DFT results

r²SCAN+D3(BJ)-ATM gives a Ti dopant on a Sc site (Ti_Sc) in cubic scandium nitride (6.25% Ti doping) a calculated widest gap near the Fermi level of 0.232 eV and a calculated gap between filled and empty levels of 0.000 eV. Measurements on undoped ScN (Fm-3m) find a band gap of 0.9 eV.
HSE06 hybrid DFT gives a neutral Hf antisite on the Zr site (Hf_Zr) in HfZrSe₄ in P-3m1 (periodic cell with 24 atoms) a calculated widest gap near the Fermi level of 0.750 eV and a calculated gap between filled and empty levels of 0.750 eV.
DFT (PBE) gives a neutral Hf-site vacancy (V_Hf) (site 1 of 2) in Hf₃ZrO₈ in I-42m (periodic cell with 24 atoms) a calculated widest gap near the Fermi level of 4.359 eV and a calculated gap between filled and empty levels of 0.000 eV.
DFT-LDA predicts that Li2TaNbO6 in Amm2 has a calculated widest gap near the Fermi level of 3.188 eV and a calculated gap between filled and empty levels of 3.188 eV.